- pristine Ta(110), N atom (in C6H18HfN3; bonded to 2 C and Hf, and to Ta of the surface; one of 2 alike) of the adsorbed product of the step Hf(NMe2)4 → Hf(NMe2)3* + NMe2*, coverage 0.81 × 10¹⁴ cm⁻²: PBEsol ΔSCF on r2SCAN+rVV10 geometries (remark: not checked against measurements; the product may have lower forms) N 1s core-level shift relative to N bonded to 2 C and Hf in gas-phase Hf(NMe2)4 (adsorbate-free surface's work function added) 0.59 eV